{"compound": "ScVAlAs (scandium vanadium aluminum arsenide)", "space_group": "No. 31", "system": "(100) slab, 7.5 Å thick", "method": "PBEsol", "γ_surf [J/m²]": 1.4}
{"compound": "Cd2SSe", "space_group": "P3m1", "system": "(11-20) surface, 6.3 Å film", "method": "PBE", "remark": "doubtful: it includes the strain energy of another functional's geometry", "γ_surf [J/m²]": 0.3}
{"compound": "(11-20)-oriented BGaN2 surface", "space_group": "No. 160", "system": "7.2 Å thick", "method": "PET-OMat-S (machine-learned potential)", "γ_surf [J/m²]": 0.8}
{"compound": "(10-10)-oriented CHf3N2 surface", "space_group": "No. 164", "system": "5.6 Å thick", "method": "PBE", "γ_surf [J/m²]": 2.7}